Simulation summary

r2SCAN predicts that AgMg2GaS4 (space group I-42m) has a S 3p-band center vs. VBM (occupied states) of -2.36 eV.